compound  system  theory  remark  segregation energy from a substitutional site in bulk Mo (negative if bound) [eV]
Pt segregated at the Σ5 (310)[001] symmetric tilt grain boundary in bcc Mo  substitutional at a Mo site 2.1 Å from the GB plane, one solute per 0.78 nm²  r²SCAN  this method missed its lab check  -0.72